O on N's site next to interstitial H in BN (F-43m) (charge +1, spin 1/2, about C3v symmetry, nucleus: B with 1 H at 1.22 Å and 3 N at 1.51 Å, 1.22 Å from the atom with the most spin) was studied in DD-PBE0 on HSE06 geometries (remark: this charge is never the stable one), where its ¹¹B isotropic HFCC equals 63.9 MHz, its dipolar hyperfine coupling T of ¹¹B (A∥ = a_iso + 2T) equals 41.0 MHz, its e²qQ/h for ¹¹B equals 0.24 MHz and its atomic spin population (Voronoi partitioning) equals 0.262 electrons.